Calculated properties

- α-cristobalite SiO2(101) surface with 4.9 single silanol groups per nm², band of the O-H stretch of hydrogen-bonded OH bonded to Si (the higher in wavenumber of 2 such; one mode per cell) at the reacting site after the step O-Ru(EtCp)* + N2H4 → O-Ru(NHNH2)* + EtCpH (earlier: Ru(EtCp)(dmpd) binds at O-H and loses dmpd as Hdmpd; dmpd = 2,4-dimethylpentadienyl), supercell cross-section 1.6 nm²: r²SCAN+rVV10 (remark: such values missed their lab check in r2SCAN+rVV10; the product may have lower forms) harmonic wavenumber 3518 cm⁻¹, harmonic vibrational frequency upon H-to-D isotopic substitution 2564 cm⁻¹